Formula	Space group	Case	Functional	Remark	Result
monoclinic KRbCdZn2Se4	Cm	-	r2SCAN meta-GGA	without LO-TO splitting	highest zone-center phonon 231 cm-1
hexagonal YNiRh	P-6m2	-	r2SCAN meta-GGA	-	lowest optical phonon at the zone centre (negative if imaginary) 124.3 cm⁻¹
trigonal Cd2Hg2SeTe3	P3m1	-	PET-OMat-S (machine-learned potential)	-	bulk modulus 35 GPa
wurtzite MgSe	P63mc	-	MACE-MPA-0+D3(BJ) (machine-learned potential)	-	volume 26.1 Å³/atom
RbK2ReO4	I-4	at 5 GPa	HSE06 hybrid DFT	-	calculated band gap 3.66 eV
CsLiTeCl6	P312	at 8 GPa	r2SCAN+D4	-	calculated band gap 2.34 eV
trigonal RbNaCu2Se2	P-3m1	-	r2SCAN meta-GGA	-	formation energy -0.77 eV/atom
trigonal Pt3Se4Te2	P3m1	under 0.5 GPa	r2SCAN+D3(BJ)	-	calculated band gap 0.00 eV
orthorhombic MgMnPt2	Pmmm	uniaxial strain ε = +2.25% along [110]	HSE06 hybrid DFT	-	density of states within about 0.4 eV of the Fermi level 0.205 states/eV per atom; highest zone-centre vibration of the computed cell 294.4 cm⁻¹; largest spin moment on one atom 4.435 μB; uniaxial stress, positive in tension 3.276 GPa
hexagonal SrPt3Sn2	P6/mmm	-	rSCAN	-	density of states within about 0.2 eV of the Fermi level 0.644 states/eV per atom
rhombohedral Sr2Rh3Al	R-3m	keeping the Ca2Rh3Al lattice	optB88-vdW	-	calculated band gap 0.00 eV
tetragonal Ag2WSe4	I-42m	-	r2SCAN+rVV10	-	lowest optical phonon at the zone centre (negative if imaginary) 42.15 cm⁻¹
tetragonal Mg3Hg2Se5	I-4m2	-	HSE06 hybrid DFT	-	lattice constant a 4.286 Å; lattice constant c 30.03 Å; density 5.231 g/cm³; mean distance to the nearest neighbour 2.607 Å
CaInCl3	Cmcm	-	MACE-MPA-0 (machine-learned potential)	-	shear modulus (Hill average) 6.89 GPa; Young's modulus (Hill average) 18.05 GPa; Poisson's ratio (Hill average) 0.310; longitudinal speed of sound in a polycrystal 2.941 km/s; transverse speed of sound in a polycrystal 1.542 km/s; elastic Debye temperature 165.3 K
tetragonal BaAg3In	I4mm	-	vdW-DF3-opt2	-	density of states within about 0.2 eV of the Fermi level 0.470 states/eV per atom
trigonal SnSi5	P3m1	keeping the GeSi5 lattice	HSE06 hybrid DFT	doubtful	calculated smallest direct gap 1.157 eV
Ag2MnPbS4	I-42m	-	PET-OMat-S (machine-learned potential)	-	lowest optical phonon at the zone centre (negative if imaginary) 31.19 cm⁻¹
GeHfO4	P21/c	-	r2SCAN meta-GGA	-	lowest optical phonon at the zone centre (negative if imaginary) 61.75 cm⁻¹; mean lattice thermal conductivity at 300 K 7.105 W/(m K); mean lattice thermal conductivity at 300 K with a single isotope of each element 7.156 W/(m K)
orthorhombic W3VSe4Te4	Pmm2	-	TM	-	density of states within about 0.4 eV of the Fermi level 0.312 states/eV per atom
SrIrGa3	I4mm	-	SevenNet-l3i5 (machine-learned potential)	-	formation energy -0.53 eV/atom
rhombohedral SrAlB2O6	R-3	-	MACE-MPA-0 (machine-learned potential)	-	shear modulus (Hill average) 36.95 GPa; Young's modulus (Hill average) 98.34 GPa; elastic constant C11 206.6 GPa; elastic constant C12 80.40 GPa; elastic constant C13 62.82 GPa; elastic constant C33 104.8 GPa
Mg3Zn3SnO8	C2/m	-	DFT (PBEsol)	-	elastic Debye temperature 558.2 K
tetragonal Fe2Mn5CoAl4	I4mm	-	r2SCAN+rVV10	-	magnetic moment 1.88 μB/atom
monoclinic Fe2Pt3Mn	C2/m	-	r2SCAN meta-GGA	not the ground state; without LO-TO splitting	highest zone-center phonon 237 cm-1